MoNi2Pt (space group Pnma) was studied in r2SCAN meta-GGA, where its plasma frequency equals 3.49 eV, its rms Fermi velocity equals 2.83 ×10⁵ m/s, its resistivity times mean free path equals 13.0 ×10⁻¹⁶ Ω m², its lowest plasma frequency equals 2.12 eV, its highest plasma frequency equals 5.03 eV and its resistivity times mean free path along best axis equals 6.37 ×10⁻¹⁶ Ω m².
Within r2SCAN meta-GGA, Au2Pd6Ni (space group Fmmm) is found to have a plasma frequency of 5.45 eV, a rms Fermi velocity of 4.64 ×10⁵ m/s, a resistivity times mean free path of 9.68 ×10⁻¹⁶ Ω m², a lowest plasma frequency of 5.19 eV, a highest plasma frequency of 5.59 eV and a resistivity times mean free path along best axis of 8.92 ×10⁻¹⁶ Ω m².
Within r2SCAN meta-GGA, Co2TiY2 (space group Immm) is found to have a plasma frequency of 2.68 eV, a rms Fermi velocity of 2.79 ×10⁵ m/s, a resistivity times mean free path of 20.8 ×10⁻¹⁶ Ω m², a lowest plasma frequency of 1.66 eV, a highest plasma frequency of 3.38 eV and a resistivity times mean free path along best axis of 13.3 ×10⁻¹⁶ Ω m².
Within r2SCAN meta-GGA, Tm6Ni2Ga (space group Immm) is found to have a plasma frequency of 1.78 eV, a rms Fermi velocity of 1.89 ×10⁵ m/s, a resistivity times mean free path of 33.1 ×10⁻¹⁶ Ω m², a lowest plasma frequency of 1.57 eV, a highest plasma frequency of 2.01 eV and a resistivity times mean free path along best axis of 27.1 ×10⁻¹⁶ Ω m².